Relaxed structures from a DFT study of SiH3CH3 adsorbed on Si-terminated MnP-type RhSi(011) (axes b < a < c) precovered with 4.4 CH2CHCH2 per nm²

They can include metastable forms and reference structures, such as a clean host or a free molecule. Learned potentials proposed many of the starting structures, and made any amorphous part.

A slab (C22H41Rh48Si49), relaxed in rev-vdW-DF2 with the first 48 atoms held:
160
Lattice="13.2151 0 0 -5.5688 11.9845 0 0 0 27.5" pbc="T T F"
Si 12.645 1.027 6
Si 5.431 1.414 6
Si 7.949 4.023 6
Si 0.735 4.41 6
Si 3.253 7.019 6
Si 9.255 7.406 6
Si -1.443 10.016 6
Si 4.559 10.403 6
Rh 10.353 0.718 6.726
Rh 1.421 2.201 6.726
Rh 5.657 3.714 6.726
Rh 9.94 5.197 6.726
Rh 0.961 6.71 6.726
Rh 5.244 8.194 6.726
Rh -3.735 9.707 6.726
Rh 0.548 11.19 6.726
Rh 3.475 0.243 6.992
Rh 7.711 1.756 6.992
Rh -1.221 3.239 6.992
Rh 3.015 4.752 6.992
Rh 7.298 6.235 6.992
Rh -1.681 7.748 6.992
Rh 2.602 9.231 6.992
Rh 6.838 10.744 6.992
Si 3.701 2.543 7.718
Si 9.702 2.93 7.718
Si -0.995 5.539 7.718
Si 5.006 5.926 7.718
Si 7.524 8.535 7.718
Si 0.31 8.922 7.718
Si 2.828 11.531 7.718
Si -4.386 11.918 7.718
Si 0.161 2.173 8.795
Si 6.162 2.559 8.795
Si 8.68 5.169 8.795
Si 1.466 5.556 8.795
Si 3.984 8.165 8.795
Si -3.23 8.552 8.795
Si -0.712 11.161 8.795
Si 5.289 11.548 8.795
Rh 6.848 0.35 9.521
Rh 11.084 1.863 9.521
Rh 2.152 3.346 9.521
Rh 6.388 4.859 9.521
Rh -2.544 6.343 9.521
Rh 1.692 7.856 9.521
Rh 5.975 9.339 9.521
Rh -3.004 10.852 9.521
Rh 4.247 1.407 9.739
Rh -0.446 4.415 9.747
Rh 3.742 5.937 9.694
Rh 8.046 7.376 9.749
Rh -0.955 8.919 9.727
Rh 3.364 10.381 9.707
Rh 7.563 11.927 9.706
Rh 8.453 2.957 9.757
Si 4.409 3.729 10.436
Si 9.106 0.729 10.465
Si 1.929 1.087 10.477
Si 10.486 4.073 10.498
Si -0.26 6.704 10.549
Si 5.765 7.068 10.493
Si 8.237 9.716 10.461
Si 1.076 10.061 10.462
Si 9.492 6.396 11.647
Si 5.654 0.371 11.725
Si 11.623 0.831 11.709
Si 0.918 3.417 11.718
Si 6.907 3.768 11.684
Si 2.224 6.79 11.678
Si 4.775 9.399 11.683
Si -2.467 9.776 11.726
Rh 2.996 4.544 12.127
Rh 3.29 0.141 12.163
Rh 7.695 1.537 12.21
Rh -1.42 3.176 12.239
Rh -1.682 7.563 12.248
Rh 2.438 9.148 12.175
Rh 6.842 10.591 12.167
Rh 0.674 1.137 12.448
Rh 4.96 2.527 12.408
Rh 7.18 6.106 12.382
Rh 4.508 7.112 12.418
Rh 8.785 8.575 12.402
Rh -0.205 10.11 12.407
Rh 4.112 11.57 12.387
Rh 9.117 4.1 12.483
Rh 0.315 5.567 12.627
Si 2.688 2.294 13.221
Si 5.133 4.91 13.213
Si 9.906 1.884 13.303
Si -1.994 5.327 13.26
Si 0.532 8.005 13.275
Si 6.466 8.386 13.25
Si -4.19 10.904 13.278
Si 1.842 11.26 13.294
C 8.012 6.1 14.431
C 8.941 4.983 14.517
H 2.34 5.875 14.541
H 8.505 7.064 14.629
C 4.784 2.822 14.697
H 5.51 2.005 14.771
H 0.855 3.907 14.819
C 1.279 6.028 14.772
H 8.495 4.042 14.878
C 0.461 4.92 14.902
H 12.004 0.286 14.968
C 3.375 2.46 15.027
C 5.278 4.183 15.002
C 10.347 5.269 14.97
H 7.092 5.997 15.017
C 0.861 7.43 15.086
H 3.933 8.531 15.06
C 6.12 8.712 15.13
C 10.251 1.592 15.193
H 6.105 9.816 15.19
H -1.863 10.027 15.159
C -3.917 10.814 15.191
C 1.789 11.121 15.227
H 6.335 4.173 15.305
H -0.484 5.018 15.434
H 9.571 0.776 15.489
C 11.662 1.204 15.465
H 3.319 1.471 15.511
H 10.758 4.415 15.531
H 1.239 10.197 15.461
H 2.849 10.944 15.497
H -3.642 11.845 15.477
H 2.859 3.217 15.637
H -2.777 6.191 15.566
H 1.643 8.006 15.6
C 4.819 8.152 15.589
C -2.853 9.859 15.603
H 4.677 4.741 15.734
H -0.076 7.464 15.665
H -4.878 10.575 15.678
H 9.965 2.485 15.773
H 6.96 8.358 15.75
H 7.334 1.236 15.896
C 6.801 0.281 15.992
C -0.687 1.879 16.232
H 0.337 1.528 16.378
C -3.021 8.829 16.444
C 4.655 7.245 16.561
H -2.191 8.17 16.708
C 5.714 0.226 16.774
H -0.974 2.796 16.754
H 3.665 6.876 16.839
H -3.984 8.626 16.919
H -0.415 11.281 16.911
H 7.964 3.159 17.084
H 5.504 6.849 17.126
H 5.351 1.107 17.307
H 8.021 6.197 17.314
H 9.452 5.599 18.179
C 8.355 5.662 18.215
Si 7.593 3.948 18.299
H 6.101 4.029 18.353
H 8.077 6.261 19.095
H 8.076 3.207 19.501

A slab (C22H41Rh48Si49), relaxed in rev-vdW-DF2 with the first 48 atoms held:
160
Lattice="13.2151 0 0 -5.5688 11.9845 0 0 0 27.5" pbc="T T F"
Si 12.645 1.027 6
Si 5.431 1.414 6
Si 7.949 4.023 6
Si 0.735 4.41 6
Si 3.253 7.019 6
Si 9.255 7.406 6
Si -1.443 10.016 6
Si 4.559 10.403 6
Rh 10.353 0.718 6.726
Rh 1.421 2.201 6.726
Rh 5.657 3.714 6.726
Rh 9.94 5.197 6.726
Rh 0.961 6.71 6.726
Rh 5.244 8.194 6.726
Rh -3.735 9.707 6.726
Rh 0.548 11.19 6.726
Rh 3.475 0.243 6.992
Rh 7.711 1.756 6.992
Rh -1.221 3.239 6.992
Rh 3.015 4.752 6.992
Rh 7.298 6.235 6.992
Rh -1.681 7.748 6.992
Rh 2.602 9.231 6.992
Rh 6.838 10.744 6.992
Si 3.701 2.543 7.718
Si 9.702 2.93 7.718
Si -0.995 5.539 7.718
Si 5.006 5.926 7.718
Si 7.524 8.535 7.718
Si 0.31 8.922 7.718
Si 2.828 11.531 7.718
Si -4.386 11.918 7.718
Si 0.161 2.173 8.795
Si 6.162 2.559 8.795
Si 8.68 5.169 8.795
Si 1.466 5.556 8.795
Si 3.984 8.165 8.795
Si -3.23 8.552 8.795
Si -0.712 11.161 8.795
Si 5.289 11.548 8.795
Rh 6.848 0.35 9.521
Rh 11.084 1.863 9.521
Rh 2.152 3.346 9.521
Rh 6.388 4.859 9.521
Rh -2.544 6.343 9.521
Rh 1.692 7.856 9.521
Rh 5.975 9.339 9.521
Rh -3.004 10.852 9.521
Rh 4.237 1.394 9.708
Rh 8.435 2.937 9.71
Rh -0.448 4.405 9.742
Rh 8.074 7.412 9.744
Rh -0.955 8.933 9.692
Rh 3.351 10.374 9.747
Rh 7.563 11.916 9.725
Rh 3.757 5.951 9.756
Si -0.288 6.726 10.437
Si 9.105 0.73 10.467
Si 1.949 1.074 10.462
Si 4.412 3.721 10.473
Si 10.448 4.083 10.475
Si 5.793 7.068 10.49
Si 8.258 9.702 10.544
Si 1.071 10.069 10.488
Si 4.797 9.391 11.641
Si 5.646 0.414 11.692
Si 11.615 0.789 11.729
Si 0.954 3.374 11.724
Si 6.925 3.819 11.712
Si 9.438 6.411 11.716
Si 2.209 6.759 11.681
Si -2.475 9.79 11.678
Rh -1.703 7.542 12.124
Rh 3.309 0.162 12.179
Rh 7.709 1.594 12.185
Rh -1.408 3.139 12.165
Rh 2.997 4.534 12.21
Rh 7.101 6.169 12.231
Rh 6.834 10.559 12.242
Rh 0.662 1.125 12.402
Rh 4.982 2.584 12.406
Rh 9.191 4.131 12.444
Rh 0.26 5.535 12.418
Rh 2.485 9.093 12.36
Rh -0.194 10.111 12.407
Rh 4.087 11.567 12.402
Rh 4.423 7.093 12.469
Rh 8.832 8.561 12.617
Si -2.012 5.29 13.224
Si 0.435 7.917 13.208
Si 9.889 1.916 13.282
Si 2.705 2.276 13.298
Si 5.209 4.892 13.297
Si 6.529 8.319 13.253
Si -4.173 11.004 13.264
Si 1.763 11.373 13.261
C 3.341 9.068 14.402
C 4.266 7.95 14.506
H -2.361 8.881 14.524
H 3.835 10.031 14.594
C 0.082 5.865 14.706
H 0.846 5.085 14.783
H 9.382 6.907 14.809
C -3.422 9.03 14.757
H 7.428 3.51 14.944
H 3.813 7.015 14.873
C 8.982 7.917 14.892
C -1.319 5.463 15.032
C 0.54 7.239 15.021
C 5.668 8.242 14.966
H 2.435 8.961 15.003
H 5.085 0.481 15.096
C -3.842 10.43 15.07
H 12.24 1.181 15.216
C 10.138 1.835 15.198
C 2.594 2.149 15.233
C 5.556 4.632 15.185
C 1.459 11.43 15.169
H 2.239 1.117 15.395
H 1.58 7.248 15.379
H 8.039 8.009 15.426
H 1.059 10.429 15.415
H 10.339 2.88 15.496
H 4.944 3.755 15.45
C 6.991 4.363 15.479
H -1.361 4.469 15.505
H 6.089 7.386 15.513
C 6.052 0.477 15.617
C 11.248 0.94 15.623
H 3.625 2.205 15.62
H -1.853 6.201 15.65
H 5.752 9.157 15.573
H -3.051 11.004 15.571
H 9.18 1.536 15.653
H 0.639 3.03 15.691
H -0.109 7.79 15.718
H -4.774 10.466 15.658
H 2.417 11.542 15.702
H 5.175 5.487 15.768
C 1.706 3.107 15.937
C 7.763 5.055 16.327
H -1.039 9.914 16.425
C 5.555 11.856 16.421
H 8.81 4.789 16.486
C 6.272 1.349 16.608
H 6.419 11.243 16.687
C 2.1 4.026 16.828
H 5.519 2.075 16.918
H 7.376 5.899 16.905
H 4.594 11.569 16.856
H 3.149 4.132 17.116
H 7.22 1.372 17.153
H 1.386 4.699 17.307
Si -1.087 10.029 17.915
H 3.648 0.387 18.003
H -3.268 11.213 18.137
H -1.57 8.715 18.445
H 0.309 10.247 18.399
C -2.233 11.416 18.448
H -2.224 11.529 19.541

A slab (C22H41Rh48Si49), relaxed in rev-vdW-DF2 with the first 48 atoms held:
160
Lattice="13.2151 0 0 -5.5688 11.9845 0 0 0 27.5" pbc="T T F"
Si 12.645 1.027 6
Si 5.431 1.414 6
Si 7.949 4.023 6
Si 0.735 4.41 6
Si 3.253 7.019 6
Si 9.255 7.406 6
Si -1.443 10.016 6
Si 4.559 10.403 6
Rh 10.353 0.718 6.726
Rh 1.421 2.201 6.726
Rh 5.657 3.714 6.726
Rh 9.94 5.197 6.726
Rh 0.961 6.71 6.726
Rh 5.244 8.194 6.726
Rh -3.735 9.707 6.726
Rh 0.548 11.19 6.726
Rh 3.475 0.243 6.992
Rh 7.711 1.756 6.992
Rh -1.221 3.239 6.992
Rh 3.015 4.752 6.992
Rh 7.298 6.235 6.992
Rh -1.681 7.748 6.992
Rh 2.602 9.231 6.992
Rh 6.838 10.744 6.992
Si 3.701 2.543 7.718
Si 9.702 2.93 7.718
Si -0.995 5.539 7.718
Si 5.006 5.926 7.718
Si 7.524 8.535 7.718
Si 0.31 8.922 7.718
Si 2.828 11.531 7.718
Si -4.386 11.918 7.718
Si 0.161 2.173 8.795
Si 6.162 2.559 8.795
Si 8.68 5.169 8.795
Si 1.466 5.556 8.795
Si 3.984 8.165 8.795
Si -3.23 8.552 8.795
Si -0.712 11.161 8.795
Si 5.289 11.548 8.795
Rh 6.848 0.35 9.521
Rh 11.084 1.863 9.521
Rh 2.152 3.346 9.521
Rh 6.388 4.859 9.521
Rh -2.544 6.343 9.521
Rh 1.692 7.856 9.521
Rh 5.975 9.339 9.521
Rh -3.004 10.852 9.521
Rh 4.247 1.408 9.739
Rh -0.446 4.415 9.747
Rh 3.741 5.937 9.694
Rh 8.046 7.376 9.749
Rh -0.955 8.919 9.728
Rh 3.364 10.381 9.707
Rh 7.563 11.927 9.706
Rh 8.453 2.957 9.756
Si 4.409 3.73 10.437
Si 9.106 0.729 10.465
Si 1.929 1.087 10.477
Si 10.487 4.073 10.497
Si 5.766 7.069 10.493
Si 8.238 9.716 10.461
Si 1.075 10.062 10.463
Si -0.26 6.704 10.55
Si 9.493 6.396 11.647
Si 5.654 0.372 11.725
Si 11.624 0.832 11.709
Si 0.919 3.418 11.718
Si 6.908 3.768 11.683
Si 2.224 6.791 11.678
Si 4.775 9.399 11.682
Si -2.467 9.776 11.726
Rh 2.997 4.544 12.127
Rh 3.29 0.141 12.163
Rh 7.696 1.538 12.21
Rh -1.419 3.177 12.239
Rh -1.681 7.563 12.25
Rh 2.439 9.149 12.176
Rh 6.842 10.591 12.166
Rh 0.675 1.137 12.447
Rh 4.96 2.528 12.41
Rh 7.18 6.107 12.38
Rh 4.507 7.113 12.417
Rh 8.786 8.575 12.402
Rh -0.204 10.111 12.409
Rh 4.113 11.57 12.387
Rh 9.118 4.1 12.482
Rh 0.315 5.567 12.628
Si 2.689 2.294 13.222
Si 5.136 4.912 13.21
Si 9.908 1.884 13.303
Si -1.993 5.327 13.264
Si 0.533 8.005 13.275
Si 6.465 8.386 13.25
Si -4.19 10.905 13.277
Si 1.844 11.262 13.295
C 8.016 6.105 14.428
C 8.94 4.984 14.513
H 2.341 5.875 14.54
H 8.515 7.066 14.623
C 4.788 2.824 14.696
H 5.517 2.011 14.778
H 0.855 3.908 14.82
C 1.281 6.029 14.772
H 8.489 4.044 14.87
C 0.462 4.921 14.904
H 12.036 0.318 14.957
C 3.379 2.457 15.027
C 5.274 4.189 15.001
C 10.345 5.264 14.972
H 7.103 6.007 15.024
C 0.865 7.431 15.085
H 3.929 8.544 15.059
C 6.118 8.711 15.13
C 10.257 1.588 15.191
H 6.109 9.815 15.193
H -1.843 10.1 15.168
C -3.923 10.814 15.191
C 1.797 11.128 15.229
H 6.33 4.189 15.313
H -0.482 5.02 15.436
H 9.593 0.758 15.481
C 11.675 1.224 15.463
H 3.325 1.467 15.508
H 10.753 4.404 15.527
H 1.246 10.205 15.468
H 2.858 10.949 15.494
H -3.681 11.851 15.485
H 2.86 3.212 15.639
H -2.779 6.18 15.578
H 1.647 8.008 15.598
C 4.813 8.157 15.585
C -2.832 9.888 15.598
H 4.661 4.752 15.719
H -0.071 7.466 15.666
H -4.877 10.542 15.672
H 9.954 2.473 15.776
H 6.954 8.35 15.751
H 7.347 1.244 15.9
C 6.814 0.289 15.997
C -0.69 1.904 16.243
H 0.34 1.571 16.388
C -2.973 8.832 16.41
C 4.646 7.246 16.554
H -2.124 8.195 16.667
C 5.728 0.233 16.78
H -0.996 2.809 16.776
H 3.653 6.883 16.831
H -3.935 8.581 16.867
H -0.402 11.289 16.916
H 5.496 6.845 17.113
H 8.089 3.268 17.157
H 5.363 1.114 17.312
H 7.758 5.613 17.636
H 5.231 3.889 18.006
Si 7.686 4.238 18.223
C 5.953 3.858 18.835
H 5.913 2.857 19.287
H 8.681 4.15 19.332
H 5.635 4.587 19.594

A slab (C22H41Rh48Si49), relaxed in rev-vdW-DF2 with the first 48 atoms held:
160
Lattice="13.2151 0 0 -5.5688 11.9845 0 0 0 27.5" pbc="T T F"
Si 12.645 1.027 6
Si 5.431 1.414 6
Si 7.949 4.023 6
Si 0.735 4.41 6
Si 3.253 7.019 6
Si 9.255 7.406 6
Si -1.443 10.016 6
Si 4.559 10.403 6
Rh 10.353 0.718 6.726
Rh 1.421 2.201 6.726
Rh 5.657 3.714 6.726
Rh 9.94 5.197 6.726
Rh 0.961 6.71 6.726
Rh 5.244 8.194 6.726
Rh -3.735 9.707 6.726
Rh 0.548 11.19 6.726
Rh 3.475 0.243 6.992
Rh 7.711 1.756 6.992
Rh -1.221 3.239 6.992
Rh 3.015 4.752 6.992
Rh 7.298 6.235 6.992
Rh -1.681 7.748 6.992
Rh 2.602 9.231 6.992
Rh 6.838 10.744 6.992
Si 3.701 2.543 7.718
Si 9.702 2.93 7.718
Si -0.995 5.539 7.718
Si 5.006 5.926 7.718
Si 7.524 8.535 7.718
Si 0.31 8.922 7.718
Si 2.828 11.531 7.718
Si -4.386 11.918 7.718
Si 0.161 2.173 8.795
Si 6.162 2.559 8.795
Si 8.68 5.169 8.795
Si 1.466 5.556 8.795
Si 3.984 8.165 8.795
Si -3.23 8.552 8.795
Si -0.712 11.161 8.795
Si 5.289 11.548 8.795
Rh 6.848 0.35 9.521
Rh 11.084 1.863 9.521
Rh 2.152 3.346 9.521
Rh 6.388 4.859 9.521
Rh -2.544 6.343 9.521
Rh 1.692 7.856 9.521
Rh 5.975 9.339 9.521
Rh -3.004 10.852 9.521
Rh 4.247 1.408 9.738
Rh -0.446 4.415 9.747
Rh 3.742 5.937 9.695
Rh -0.955 8.919 9.728
Rh 3.364 10.381 9.707
Rh 7.562 11.928 9.705
Rh 8.454 2.958 9.757
Rh 8.046 7.375 9.75
Si 4.409 3.73 10.437
Si 9.106 0.73 10.465
Si 1.93 1.088 10.473
Si 10.487 4.073 10.5
Si 5.766 7.067 10.496
Si 8.237 9.716 10.457
Si 1.075 10.062 10.464
Si -0.261 6.705 10.55
Si 9.492 6.394 11.649
Si 5.654 0.373 11.724
Si 11.621 0.832 11.708
Si 0.919 3.419 11.718
Si 6.907 3.769 11.686
Si 2.226 6.792 11.678
Si 4.774 9.398 11.683
Si -2.466 9.775 11.725
Rh 2.998 4.544 12.128
Rh 3.289 0.142 12.16
Rh 7.696 1.538 12.21
Rh -1.419 3.177 12.241
Rh -1.681 7.563 12.25
Rh 2.438 9.15 12.177
Rh 6.84 10.591 12.162
Rh 0.673 1.138 12.441
Rh 4.959 2.528 12.409
Rh 7.18 6.105 12.39
Rh 4.509 7.112 12.421
Rh 8.785 8.574 12.397
Rh -0.204 10.112 12.409
Rh 4.112 11.57 12.387
Rh 9.117 4.099 12.487
Rh 0.316 5.569 12.626
Si 2.687 2.293 13.22
Si 5.134 4.908 13.22
Si 6.467 8.388 13.25
Si 9.906 1.884 13.304
Si -1.991 5.328 13.263
Si 0.533 8.007 13.275
Si -4.191 10.905 13.264
Si 1.842 11.264 13.297
C 8.017 6.097 14.439
C 8.944 4.978 14.525
H 2.35 5.879 14.536
H 8.515 7.06 14.625
C 4.778 2.817 14.702
H 5.509 2.004 14.769
H 0.863 3.915 14.818
C 1.29 6.034 14.77
H 12.112 0.423 14.927
H 8.496 4.039 14.889
C 0.47 4.928 14.902
C 3.371 2.445 15.029
C 5.265 4.179 15.014
C 10.353 5.261 14.974
H 7.104 5.999 15.035
C 0.873 7.436 15.084
H 3.929 8.57 15.055
C 6.119 8.724 15.128
C 10.263 1.581 15.193
H 6.116 9.828 15.187
H -1.81 10.343 15.249
C -3.955 10.819 15.179
C 1.793 11.141 15.231
H 6.318 4.177 15.332
H -0.474 5.027 15.435
H 9.646 0.711 15.468
C 11.7 1.293 15.458
H 3.317 1.451 15.501
H 10.766 4.403 15.525
H 1.221 10.233 15.48
H 2.851 10.935 15.494
H -3.825 11.871 15.49
H 2.851 3.192 15.647
H -2.768 6.177 15.58
H 1.657 8.016 15.591
C 4.81 8.178 15.582
C -2.791 9.999 15.604
H 8.324 10.448 15.627
H 4.649 4.736 15.734
H -0.06 7.469 15.667
H 9.912 2.44 15.79
H 6.951 8.36 15.754
H 7.383 1.268 15.863
C 6.844 0.321 15.996
C -0.703 2 16.255
C -2.858 8.885 16.345
H 0.347 1.729 16.38
C 4.638 7.267 16.549
H -1.961 8.327 16.619
H -3.812 8.499 16.718
C 5.785 0.289 16.815
H -1.057 2.869 16.816
H 3.644 6.907 16.825
H -0.347 11.352 16.989
H 5.484 6.86 17.109
H 5.446 1.18 17.346
H 2.281 0.536 17.797
H 7.063 11.416 17.885
H 8.145 10.034 18.208
C 7.75 10.973 18.62
Si 1.503 0.174 19.022
H 7.175 10.734 19.526
H 0.969 1.439 19.61
H -3.118 11.551 20.003

A slab (C22H41Rh48Si49), relaxed in rev-vdW-DF2 with the first 48 atoms held:
160
Lattice="13.2151 0 0 -5.5688 11.9845 0 0 0 27.5" pbc="T T F"
Si 12.645 1.027 6
Si 5.431 1.414 6
Si 7.949 4.023 6
Si 0.735 4.41 6
Si 3.253 7.019 6
Si 9.255 7.406 6
Si -1.443 10.016 6
Si 4.559 10.403 6
Rh 10.353 0.718 6.726
Rh 1.421 2.201 6.726
Rh 5.657 3.714 6.726
Rh 9.94 5.197 6.726
Rh 0.961 6.71 6.726
Rh 5.244 8.194 6.726
Rh -3.735 9.707 6.726
Rh 0.548 11.19 6.726
Rh 3.475 0.243 6.992
Rh 7.711 1.756 6.992
Rh -1.221 3.239 6.992
Rh 3.015 4.752 6.992
Rh 7.298 6.235 6.992
Rh -1.681 7.748 6.992
Rh 2.602 9.231 6.992
Rh 6.838 10.744 6.992
Si 3.701 2.543 7.718
Si 9.702 2.93 7.718
Si -0.995 5.539 7.718
Si 5.006 5.926 7.718
Si 7.524 8.535 7.718
Si 0.31 8.922 7.718
Si 2.828 11.531 7.718
Si -4.386 11.918 7.718
Si 0.161 2.173 8.795
Si 6.162 2.559 8.795
Si 8.68 5.169 8.795
Si 1.466 5.556 8.795
Si 3.984 8.165 8.795
Si -3.23 8.552 8.795
Si -0.712 11.161 8.795
Si 5.289 11.548 8.795
Rh 6.848 0.35 9.521
Rh 11.084 1.863 9.521
Rh 2.152 3.346 9.521
Rh 6.388 4.859 9.521
Rh -2.544 6.343 9.521
Rh 1.692 7.856 9.521
Rh 5.975 9.339 9.521
Rh -3.004 10.852 9.521
Rh 4.241 1.406 9.742
Rh -0.446 4.416 9.742
Rh 3.742 5.937 9.696
Rh 8.047 7.377 9.747
Rh -0.953 8.918 9.729
Rh 3.366 10.383 9.707
Rh 7.566 11.93 9.714
Rh 8.455 2.958 9.755
Si 4.407 3.728 10.434
Si 9.108 0.73 10.457
Si 1.908 1.093 10.519
Si 10.487 4.078 10.49
Si 5.766 7.07 10.491
Si 8.233 9.719 10.466
Si 1.077 10.061 10.46
Si -0.257 6.7 10.554
Si 9.497 6.396 11.644
Si 5.651 0.371 11.72
Si 11.646 0.83 11.697
Si 0.922 3.403 11.722
Si 6.908 3.77 11.682
Si 2.229 6.789 11.675
Si 4.791 9.402 11.685
Si -2.459 9.773 11.706
Rh 3 4.541 12.131
Rh 3.292 0.143 12.174
Rh 7.694 1.537 12.2
Rh -1.419 3.189 12.23
Rh 2.448 9.152 12.17
Rh 6.859 10.589 12.191
Rh -1.673 7.564 12.25
Rh 4.965 2.527 12.405
Rh 7.181 6.108 12.378
Rh 4.511 7.114 12.418
Rh 8.794 8.569 12.396
Rh -0.2 10.111 12.408
Rh 4.124 11.573 12.379
Rh 0.674 1.13 12.546
Rh 9.118 4.106 12.479
Rh 0.324 5.568 12.636
Si 2.708 2.304 13.236
Si 5.136 4.911 13.211
Si 6.475 8.38 13.249
Si 9.892 1.885 13.254
Si -1.992 5.335 13.263
Si 0.543 8.009 13.267
Si -4.138 10.871 13.3
Si 1.851 11.261 13.286
C 8.004 6.107 14.425
C 8.937 4.992 14.511
H 2.372 5.904 14.531
H 8.497 7.07 14.623
C 4.806 2.819 14.7
H 5.536 2.006 14.769
H 0.912 3.945 14.842
C 1.314 6.059 14.772
H 8.495 4.052 14.876
C 0.499 4.951 14.917
C 3.401 2.452 15.043
C 5.293 4.183 14.999
C 10.339 5.293 14.972
H 7.086 6.003 15.014
H -1.688 9.89 15.028
C 10.379 1.629 15.129
C 0.896 7.46 15.08
H 3.947 8.528 15.062
C 6.133 8.711 15.131
C 11.819 1.929 15.247
H -1.118 2.984 15.227
H 6.114 9.815 15.181
C -3.744 10.669 15.19
C 1.856 11.147 15.219
C -0.401 1.018 15.315
H 6.352 4.178 15.297
H 10.139 0.598 15.425
H 7.024 11.937 15.372
H 0.635 1.33 15.451
H 3.351 1.458 15.516
H -0.44 5.057 15.46
H -2.798 6.236 15.535
C -2.652 9.718 15.529
H 1.303 10.233 15.491
H 2.924 10.965 15.453
H -3.459 11.683 15.521
H 10.732 4.467 15.583
H 1.682 8.046 15.575
C 4.832 8.152 15.593
H 9.765 2.321 15.731
H 2.893 3.202 15.668
H 4.694 4.738 15.736
H -0.032 7.494 15.672
H -4.667 10.392 15.725
H 6.974 8.365 15.754
H 7.461 1.27 15.854
C 6.911 0.329 15.981
C -2.764 8.71 16.403
C 4.668 7.248 16.567
H -1.919 8.063 16.644
C 5.842 0.307 16.788
H 3.678 6.879 16.843
H -3.7 8.514 16.934
H -0.301 11.375 16.95
H 5.516 6.853 17.134
H 8.107 3.211 17.152
H 5.507 1.202 17.315
H 8.059 6.253 17.273
H 9.455 5.736 18.242
C 8.355 5.763 18.212
Si 7.644 4.029 18.315
H 6.151 4.061 18.284
H 8.006 6.383 19.05
H 8.082 3.345 19.567
